DFT results

When the Ru (10-15) GB with C_i (site 1) + C_i (site 3) + C_Ru (tight site) is calculated with PET-MAD (a learned potential), the GB segregation energy E_seg per defect is -1.11 eV, the GB energy is 0.0702 J m⁻² and the volume expansion per unit boundary area is 0.545 Å.
When the Cu Σ17(410) GB + one Cu vacancy (tight site) is calculated with PET-MAD (a learned potential), the GB segregation energy E_seg per defect is -0.853 eV, the GB energy is 1.16 J m⁻² and the volume expansion per unit boundary area is 0.372 Å.
We ran PET-MAD (a learned potential) on a (10-13) ruthenium grain boundary in its second structural form with one S atom each on the spacious and tight substitutional sites and found that its GB segregation energy E_seg per defect is -0.827 eV, its GB energy is -0.273 J m⁻² and its volume expansion per unit boundary area is 1.29 Å.
When a vacancy-containing Ru (10-12) grain boundary (large-volume Ru site vacant) is calculated with DFT-r2SCAN, the GB segregation energy E_seg per defect is -0.393 eV, the volume expansion per unit boundary area is 0.901 Å and the area-specific resistance is 0.8319 fΩ m².
We ran PET-MAD (a learned potential) on a Σ5(310) grain boundary in molybdenum with carbon atoms occupying interstices 1 and 2 in a 2-fold supercell and found that its GB segregation energy E_seg per defect is -1.77 eV, its GB energy is -0.164 J m⁻² and its volume expansion per unit boundary area is 0.564 Å.
When a Σ9(114) grain boundary in Cu with its roomy atom taken out and S for its tight atom is calculated with PET-MAD (a learned potential), the GB segregation energy E_seg per defect is 0.188 eV and the volume expansion per unit boundary area is 1.25 Å.
When a Σ27(552) grain boundary in Mo with its roomy atom taken out and S for its tight atom is calculated with DFT-r2SCAN, the GB segregation energy E_seg per defect is -2.02 eV, the volume expansion per unit boundary area is 1.03 Å and the area-specific resistance is 1.072 fΩ m².
When a Σ3(112) grain boundary in Cu with C in hole 1 and C in hole 3 and its roomy atom taken out and its tight atom taken out is calculated with r2SCAN (our DFT code, relaxing), the GB segregation energy E_seg per defect is -0.483 eV, the GB energy is 1.08 J m⁻², the volume expansion per unit boundary area is 1.43 Å and the area-specific resistance is 1.341 fΩ m².
We ran LDA (VASP, on a learned potential's structure) on a Σ5(310) grain boundary in molybdenum with oxygen segregated to interstitial site 1 and found that its GB segregation energy E_seg per defect is -1.77 eV and its GB energy is -0.0888 J m⁻².
When a Σ5(210) grain boundary in Cu with O in hole 1 is calculated with PET-MAD (a learned potential), the GB segregation energy E_seg per defect is -0.972 eV, the GB energy is -0.12 J m⁻² and the volume expansion per unit boundary area is 0.657 Å.
We ran PET-MAD (a learned potential) on a Σ9(221) grain boundary in Cu with O in hole 1 and O in hole 2 and S for its tight atom and found that its GB segregation energy E_seg per defect is -0.436 eV, its GB energy is -0.218 J m⁻² and its volume expansion per unit boundary area is 1.88 Å.
We ran PET-MAD (a learned potential, grain ang: 18, relaxed ang: 13) on a (10-11) grain boundary in Ru with O for its tight atom and found that its GB segregation energy E_seg per defect is -1.16 eV, its GB energy is -1.01 J m⁻² and its volume expansion per unit boundary area is 0.688 Å.
When the W Σ5(310) GB with interstitial B (site 1) and interstitial C (site 3) in a 2× supercell is calculated with PET-MAD (a learned potential), the GB segregation energy E_seg per defect is -2.70 eV, the GB energy is -0.575 J m⁻² and the volume expansion per unit boundary area is 0.597 Å.
When a Σ3(112) grain boundary in Rh with S at interstitial site 1 and Cl at interstitial site 3 is calculated with r2SCAN (VASP, on a learned potential's structure, coarse mesh), the GB segregation energy E_seg per defect is -1.29 eV and the GB energy is -1.40 J m⁻².
When a Σ5(310) grain boundary in tungsten with carbon segregated to interstitial site 1 is calculated with PET-MAD (a learned potential), the GB segregation energy E_seg per defect is -2.75 eV, the GB energy is -0.619 J m⁻² and the volume expansion per unit boundary area is 0.424 Å.
We ran PET-MAD (a learned potential) on a Σ9(114) grain boundary in W, second form, with B in hole 1 and found that its GB segregation energy E_seg per defect is -3.42 eV and its volume expansion per unit boundary area is 0.398 Å.